{"formula": "CoAgAs", "sg": "Pm", "xc": "r2SCAN+rVV10", "highest magnetic moment on any atom [μ_B]": 1.02, "Js [T]": 0.07, "unsigned degree of spin polarisation at EF [%]": 31}
{"formula": "Cr₅B₄", "sg": "Pmmn", "xc": "r2SCAN", "highest magnetic moment on any atom [μ_B]": 2.15, "Js [T]": 0.00, "unsigned degree of spin polarisation at EF [%]": 0.00}